[r2SCAN+rVV10] α-cristobalite SiO2(101) with 4.9 OCH3 per nm², Mo(CO)6 adsorbed, 1.63 nm² cell (remark: a lower, reacted state exists): shortest distance from the molecule's O to the surface's Si = 3.26 Å, net Bader charge of the adsorbed molecule = -0.02 e
[r2SCAN+rVV10] H-capped silicon (100)-(2×1) surface, one H on each atom of the dimers, bis(acetylacetonato)dicarbonylruthenium adsorbed, lateral cell area: 2.36 nm²: shortest distance from the molecule's O to the surface's Si = 3.22 Å